Calculated properties

We ran one-shot HSE06 on r2SCAN+rVV10 orbitals and geometries on a free-standing (-111) film of 3 cation layers cut from monoclinic (P21/c) ZrO2 (with 4 × (O replaced by 2 F) on each face per 44 Å² cell) (remark: not checked against measurements) and found that its γ_surf (mean of both faces, relative to the crystal and free HF and H2O at 0 K) is -1.0 J/m², its excess energy over the bulk monoclinic (P21/c) polymorph and free HF and H2O molecules at 0 K is -484.1 meV per cation, its ΔE_rxn per O exchanged for 2 F (clean-slab reference, HF consumed, H2O formed, negative if favored) is -1.451 eV and its ΔIP vs. bare film (bulk VBM reference, mean of both surfaces) is 2.53 eV.
We ran one-shot HSE06 on r2SCAN+rVV10 orbitals and geometries on a free-standing (100) film of 8 cation layers cut from monoclinic (P21/c) HfO2 (bare) (remark: not checked against measurements) and found that its γ_surf (mean of both faces) is 1.8 J/m² and its E − E(bulk monoclinic P21/c) is 387.4 meV per cation.
We ran r2SCAN on r2SCAN+rVV10 geometries on a free-standing (110) slab of monoclinic (P21/c) Hf0.5Zr0.5O2 with 8 cation layers (hafnium and zirconium occupying alternate planes, 1 H2O added to each face of the 38 Å² cell) (remark: the same calculation in r2SCAN+rVV10 missed its lab check) and found that its γ_surf (mean of both faces, relative to the crystal and free H2O at 0 K) is 0.8 J/m² and its [E(slab + n H2O) − E(bare slab) − n E(H2O)]/n is -1.893 eV.